Formula; Symmetry; Method; Remark; Total magnetic moment per atom [μB/atom]
CuSiO3; P-1; r2SCAN+U+rVV10; the magnetic order is undecided; 0.00
Ni4CuO5; #87; r2SCAN+U; -; 0.00
CF4; #121; r2SCAN+rVV10; -; 0.00
Pr2Cd6O8(O2); P-1; r²SCAN; 4f moments left out; 0.00
ZrInCuTe4; #129; r2SCAN+rVV10; -; 0.00
CuVF4; Immm; r2SCAN+U; the magnetic order is undecided; 0.51
Ir2SnO6; #166; r2SCAN+rVV10; the magnetic order is undecided; 0.12
CrVTiSb3; #188; r²SCAN; -; 0.00
V2SiO6; P42/mnm; r2SCAN+U; -; 0.00
MnGeBO5; #11; r2SCAN+U; -; 0.00
Si3PH6; #199; r²SCAN; -; 0.00
W2C; #60; r²SCAN; -; 0.00
CoLiSi; #62; r²SCAN; -; 0.00
HfBa3O5; #129; r²SCAN; -; 0.00
CuCo2FeO5; Cm; r2SCAN+U; -; 0.00
IrMg2O4; #33; r²SCAN; -; 0.00